Simulation summary

Crystal & Functional & R(Se-O_LG) in the reactant, LG = leaving group [Å] & Total Wiberg-Mayer bond order to the leaving ligand & Relaxed force constant of the bond that breaks [N/m] & sum of Bader atomic charges over the leaving ligand in the reactant [e] & Electronic dissociation energy to frozen fragments [kJ mol⁻¹] \\
\hline
gas-phase reaction SeMe(OEt) → SeMe + OEt & PBE0-D3(BJ) & 1.796 & 0.87 & 346 & -0.49 & 245 \\